{"formula": "Rh4SiB", "sg": "C2/c", "xc": "r2SCAN", "hyperbolic spectral bandwidth Δ(ħω) [eV]": 0.00, "absorptive part ε_2 of the interband dielectric function averaged from 800 to 2500 nm": 51}
{"formula": "CaAu8Bi3", "sg": "R3m", "xc": "r2SCAN", "hyperbolic spectral bandwidth Δ(ħω) [eV]": 0.00, "absorptive part ε_2 of the interband dielectric function averaged from 800 to 2500 nm": 44}
{"formula": "CaPt2SnSi", "sg": "P4/nmm", "xc": "r2SCAN", "hyperbolic spectral bandwidth Δ(ħω) [eV]": 0.00, "absorptive part ε_2 of the interband dielectric function averaged from 800 to 2500 nm": 33}
{"formula": "SrNiPdZn", "sg": "R3m", "xc": "r2SCAN", "hyperbolic spectral bandwidth Δ(ħω) [eV]": 0.00, "absorptive part ε_2 of the interband dielectric function averaged from 800 to 2500 nm": 17}